We ran RPBE//r2SCAN+rVV10 on the reaction Mo(NtBu)2(NMe2)2 → Mo(NtBu)(NMe2)2* + NtBu* (Mo(NtBu)2(NMe2)2 = bis(tert-butylimido)bis(dimethylamido)molybdenum) on clean tungsten (110) surface (1.48 nm² surface unit cell) (remark: not checked against measurements; other bonds change too) and found that its reaction energy (from the separated reactants to the adsorbed products) is -2.14 eV.